the gas-phase dissociative electron attachment e⁻ + SiH2Et → SiH2 + C2H5⁻
functional: B2GP-PLYP-D3(BJ)//ωB97X-D3(BJ)
remark: not checked against measurements
thermochemical threshold energy at 0 K: 2.96 eV

the gas-phase dissociative electron attachment e⁻ + HfH4 → HfH3 + H⁻
functional: CCSD(T)//ωB97X-D3(BJ)
remark: not checked against measurements
thermochemical threshold energy at 0 K: 2.66 eV

diamond cubic Si [Fd-3m], Li on Si's site
functional: r2SCAN with HSE06 band edges
highest stable charge: 1 e
lowest stable charge: -1 e

HF on clean Pt(111), coverage 0.94 per nm², intact
functional: rev-vdW-DF2
remark: the same calculation in r2SCAN+rVV10 missed its lab check
adsorption energy (negative if bound): -0.17 eV

gaseous Pt(CO), name: carbonylplatinum
functional: ωB97M-V without VV10//ωB97X-D3(BJ)
remark: not checked against measurements
mean static electronic polarizability: 7.35 Å³

D019 MoIr3, r2SCAN structure
functional: r2SCAN meta-GGA
mean Fermi velocity: 5.76 ×10⁵ m/s

copper (Cu) [Fm-3m], freestanding 1.86-nm-thick (111)-oriented thin film, 9 atomic layers, with 9 F atoms/nm² adsorbed in an ordered layer on the top face, 300 K, current along [10-1]
functional: RPBE on rescaled r2SCAN geometries
remark: not checked against measurements
ballistic conductance per width (Fermi level shifted by -0.2 eV): 20.5 G₀/nm
ballistic conductance per width (Fermi level shifted by -0.1 eV): 21.2 G₀/nm
ballistic conductance per width (Fermi level shifted by +0.1 eV): 19.8 G₀/nm
ballistic conductance per width (Fermi level shifted by +0.2 eV): 20.3 G₀/nm

gaseous InOBr, name: bromooxoindium
functional: binary-encounter-Bethe (BEB) theory on Hartree-Fock orbitals with an ωB97M-V threshold
remark: not checked against measurements
total electron-impact ionization cross section at 70 eV: 9.57 Å²
total electron-impact ionization cross section at 100 eV: 9.37 Å²
total electron-impact ionization cross section at 200 eV: 7.64 Å²
total electron-impact ionization cross section at 500 eV: 4.65 Å²
total electron-impact ionization cross section at 1000 eV: 2.88 Å²

(0001) surface of β-Si3N4 bearing 6.0 NH2 and 6.0 NH per square nanometer, band of the antisymmetric deformation of CH3 bonded to Si (2 modes per cell) at the reacting site after the step N-H* + SiMe2(NMe2)2 → N-SiMe(NMe2)2* + CH4, 1.5 nm² cell
functional: rev-vdW-DF2
remark: not checked against measurements; the product may have lower forms
infrared intensity (per cell, field normal to the surface): 1.6 km/mol

the aqueous cleavage of the In-O bond of In(OH)2(H2O)-OSn(OH)3 (a cluster model of an oxide of In, Ga, Zn or Sn, such as IGZO or ITO) by OH⁻, 3 further explicit waters, etchant at 1 mol/L, hydrolysis
functional: LC-ωPBE-D3(BJ)/SMD//B3LYP-D4
remark: this method missed its lab check; the change with temperature is unreliable; the metal has fewer neighbors than in many solids, so may react far more easily than its film; the metal may hold too few waters; ωB97M-V's barriers on metals are below measured ones; forms with a further bridge, which can be much lower, were left out
log10 of the Eyring rate per bond in s⁻¹ (80 °C, 1 mol/L of etchant): 7.3

a-InGaZnO (In:Ga:Zn = 1:3:2), In atom (bonded to 5 O; 3.00 Å from the defect) at interstitial H (charge -1; as a hydroxyl; nearest metals Ga at 2.4 Å, Zn at 2.6 Å, In at 3.0 Å, Ga at 3.1 Å and Zn at 3.3 Å)
functional: r2SCAN meta-GGA
remark: such values missed their lab check, which had only other elements; a learned potential made the glass; metals trap two of the electrons, and in HSE06 such forms are almost never as stable as charge +1; includes a lasting rearrangement of the glass
quadrupole coupling C_Q of ¹¹⁵In: -344 MHz
field-gradient asymmetry η: 0.58

gaseous RhCp(PH3), name: (cyclopentadienyl)(phosphine)rhodium
functional: ωB97M-V//ωB97X-D3(BJ)
remark: a ground state's spin is unsure
change in the cation's energy on relaxing from the neutral's geometry: -0.33 eV
change in the anion's energy on relaxing from the neutral's geometry: -0.25 eV

fluorinated α-Al2O3(0001) with 15.3 F/nm², ligand transfer F* + AlCl(CH3)2 → CH3* + AlFCl(CH3), which hands CH3 to a top Al atom (originally bonded to 3 O and 3 F), 1.37 nm² cell
functional: HSE06-D3(BJ)//r2SCAN+rVV10
remark: not checked against measurements
adsorption energy before reaction (negative if bound): -0.50 eV
reaction energy (from the separated reactants to the separated products, in the surface's lowest form found): 0.92 eV

free-standing ZrO2 slab (parent phase: monoclinic P21/c, orientation: (001), cation layers: 6), with 2 H2O taken up on each face per 27 Å² cell
functional: r2SCAN+rVV10
remark: not checked against measurements
mean bond length of H2O bound to 1 cation (at the surface): 2.38 Å
mean Bader charge of H2O bound to 1 cation (at the surface): 0.02 e

the intermediate in the aqueous cleavage of the Ge-O bond of Ge(OGeH3)(OH)2-OGeH3 (a cluster model of GeO2) by F⁻, 3 further explicit waters, etchant at 1 mol/L, associative path; at this point: adduct
functional: B3LYP-D4/C-PCM
Ge-O distance (bond to the leaving group): 1.806 Å
Ge-F distance (new bond): 1.919 Å
angle between the new bond and the bond to the leaving group: 89 degrees

hydrogenated amorphous silicon carbonitride (a-SiCN:H, 21 at.% H, Si46N32C26H28 cell), one CH4 molecule, at one cell's lowest site, centred 2.19 Å from the nearest atom of the undisturbed glass, closest contact H to H 2.01 Å
functional: rev-vdW-DF2 on r2SCAN+rVV10 geometries
remark: not checked against measurements; the glass is a bond-switching model; for the intact gas, which may also react with the glass
solution energy (from the free gas, negative if bound): -0.37 eV

P at the Σ3 (112)[1-10] symmetric tilt grain boundary (coherent twin) in bcc Mo, substituting for Mo, 1.37 solute atoms per nm²
functional: LAK + Landauer transport
remark: the same calculation in r2SCAN missed its lab check on pure metals' clean boundaries; may not be converged
specific resistance added to the clean boundary's: 0.111 fΩ m²
specific resistance: 0.787 fΩ m²
mean electron reflection probability: 47.6 %
Landauer conductance per area: 0.6044 ×10¹⁵ S/m²

elementary step CH3CHCH2* → CH2CHCH2* + H* on CO-covered Rh(111) with 9.9 preadsorbed CO per nm², 1.01 nm² cell
functional: RPBE//rev-vdW-DF2
reverse activation barrier from the separately adsorbed products: 0.50 eV
energy of the transition state less that on the clean surface, both relative to the gas: 1.87 eV

polar orthorhombic (Pca21) ZrO2 with Zn on 3.12% of the cation sites and compensating vacancies on 1.56% of the O sites, (001) film at 0% biaxial strain, one quasi-random Zr31ZnO63 cell
functional: r2SCAN meta-GGA
remark: not checked against measurements
mean static permittivity (at fixed strain): 25.8
static permittivity normal to the film (at fixed strain): 28.5
mean optical permittivity: 4.98
static permittivity along the long axis a (at fixed strain): 21.5
static permittivity along b (at fixed strain): 27.4
static permittivity along the polar axis c (at fixed strain): 28.5

indium aluminum arsenide (In3AlAs4) [P-43m], Ta at an interstitial site, an ordered alloy
functional: HSE06 hybrid DFT
remark: a lower state may be missing; spin-orbit coupling matters here, and is left out; less sure for a partly filled d or f shell; a charge may not be stable; an unsure finite-size correction; this method missed its lab check
transition level above valence band (+5/+4): 0.06 eV
transition level below conduction band (+5/+4): 0.98 eV

monoclinic HfO2(001) film on an amorphous SiO2 substrate, O atom (bonded to 1 H at 0.96 Å and 2 Hf at 2.10 to 2.15 Å; bonded to the added H; 0.5 Å into the monoclinic HfO2 from the interface) at interstitial H (charge +1; 0.4 Å into the amorphous SiO2 from the interface) in a stack
functional: r2SCAN ΔSCF on HSE06 geometries
remark: atoms' shifts narrowly missed their lab check; one small model of the interface
core-level O 1s binding-energy shift (relative to the mean line inside the monoclinic HfO2 without the defect): 2.08 eV

gas-phase ion-pair formation e⁻ + AlMe(nPr) → AlMe⁺ + nPr⁻ + e⁻
functional: ωB97M-V//ωB97X-D3(BJ)
remark: not checked against measurements
thermochemical threshold energy at 0 K: 9.34 eV

amorphous InGaZnO4, Ga atom (bonded to 4 O; 3.32 Å from the defect) at an O vacancy holding two H (charge 0; as two H on metals; the missing O was bonded to 2 In and 1 Zn; nearest metals In at 2.0 Å, In at 2.4 Å, Zn at 3.2 Å, Ga at 3.3 Å and Ga at 3.6 Å)
functional: LAK on r2SCAN geometries
remark: such values missed their lab check; a learned potential made the glass; the sign means little, as η is near 1
quadrupole coupling C_Q of ⁷¹Ga: -12.3 MHz

gallium zinc oxide (amorphous, 2 Ga per 1 Zn), O atom (neighbours Ga at 1.91 Å (which has 3 O), Ga at 1.98 Å (4 O), Zn at 2.09 Å (4 O), Zn at 2.28 Å (4 O); 3.56 Å from the defect) at an O vacancy holding one H (charge 0; as H on metal; the missing O was bonded to 2 Ga and 1 Zn; nearest metals Ga at 1.7 Å, Ga at 2.1 Å, Zn at 2.2 Å, Ga at 3.1 Å and Ga at 3.3 Å)
functional: HSE06 on r2SCAN geometries
remark: a learned potential made the glass; it may ionize in a larger cell; this form is never the stable one in HSE06
net s spin on the atom (in its PAW sphere): 0.014 electrons
net p spin on the atom (in its PAW sphere): 0.068 electrons

elementary step CCCH2CH(O)O* + * → CCCHCH(O)O* + H* on W(110)
functional: RPBE//rev-vdW-DF2
remark: not checked against measurements
reaction energy (each species adsorbed separately): 0.31 eV

otherwise clean AlAs(110) surface, reaction AsH3(g) + CH3* → AsH2* + CH4(g) (exchange with a surface group; the molecule's H atom bonds to the surface group's C atom, and the rest of the molecule stays on the surface) at a surface Al atom, a neighbouring As bears H, 1.36 nm² cell
functional: ωB97M-V//r2SCAN+rVV10
remark: not checked against measurements; the barrier may be largely the molecule's release from another site
activation barrier (from the adsorbed state): 1.98 eV
transition-state energy (relative to the separated reactants): 1.04 eV
reverse barrier (from the adsorbed products): 1.73 eV

a-InGaZnO (In:Ga:Zn = 2:2:1), O atom (bonded to 2 In and 1 Ga; 3.90 Å from the defect) at interstitial H (charge -1; as H on metal; nearest metals In at 1.8 Å, Ga at 1.9 Å, Zn at 3.3 Å, In at 3.4 Å and In at 3.4 Å)
functional: LAK on r2SCAN geometries
remark: such values missed their lab check; a learned potential made the glass; usually not the lowest form at this charge; includes a lasting rearrangement of the glass
quadrupole coupling C_Q of ¹⁷O: 3.11 MHz

hexafluorobutadiene adsorbed on bare rutile SnO2(110), coverage 0.78 per nm², intact
functional: RPBE-D3//r2SCAN+rVV10
remark: not checked against measurements; electrons probably enter the slab's conduction band, so it's sensitive to the cell and method; a lower structure may have been missed; depends on the slab's thickness
adsorption energy (negative if bound): -2.32 eV

aqueous cleavage of the Si-O bond of Si((CH2)3NH2)(OH)2-OSiH3 (a cluster model of a low-k film or a silane's monolayer) by OH⁻, 3 further explicit waters, etchant at 1 mol/L, associative path
functional: ωB97M-V/SMD//B3LYP-D4
remark: this method missed its lab check
Gibbs energy barrier at 25 °C (largest rise from the reactants or any minimum reached first): 59.1 kJ/mol
log10 of the Eyring rate per bond in s⁻¹ (25 °C, 1 mol/L of etchant): 2.4
log10 of the second-order Eyring rate constant per bond in L mol⁻¹ s⁻¹ (25 °C, dilute limit): 3.5

α-cristobalite SiO2(101) with 4.9 single silanols per nm², C atom (in a molecule with no bond to the surface; bonded to 3 H and O; one of 3 alike) of intact adsorbed SiPh(OMe)3, coverage 0.61 per nm²
functional: PBEsol ΔSCF on r2SCAN+rVV10 geometries
remark: not checked against measurements
core-level C 1s binding-energy shift (relative to C bonded to 3 H and O in gaseous SiPh(OMe)3): 0.29 eV

CH2OH* → HCHO* + H* on C49 TiSi2(021) (Si-terminated, a < c < b setting)
functional: optB88-vdW//rev-vdW-DF2
remark: not checked against measurements; the surface itself rearranges
reaction energy (each species adsorbed separately): -0.53 eV

initially bare Ni(100), after adsorbing 16.7 H per nm², 0.96 nm² cell
functional: rev-vdW-DF2//r2SCAN+rVV10
remark: its electronic state is in doubt; r2SCAN+rVV10 missed its lab check on level shifts
work function: 5.23 eV
change in work function from the unmodified surface: 0.04 eV